hexagonal La2O3 (space group P-3m1), Ru_{La} center by HSE06 (remark: this charge state isn't settled) => d_min(Ru–O), q = +5 1.88 Å, Ru displacement from the ideal lattice site, charge state +5 0.55 Å
rhombohedral BaTiO3 (space group R3m), Ru on Ba's site by HSE06 => d_min(Ru–O), q = 0 1.97 Å, Ru displacement from the ideal lattice site, charge state 0 1.04 Å, d_min(Ru–O), q = -1 2.02 Å, Ru displacement from the ideal lattice site, charge state -1 1.66 Å, d_min(Ru–O), q = -3 2.07 Å, Ru displacement from the ideal lattice site, charge state -3 1.81 Å